DFT results

compound & space group & case & method & remark & result \\
\hline
orthorhombic ordered Ta$_{0.25}$Nb$_{0.75}$O$_2$ & Cmmm & - & PBEsol & doubtful: it includes the strain energy of another functional's geometry & formation enthalpy -2.63 eV per atom \\
BiSbSe$_2$Te & - & freestanding sheet, +2% in-plane biaxial strain & PET-OMat-S (machine-learned potential) & without LO-TO splitting & top zone-centre optical mode 165 1/cm \\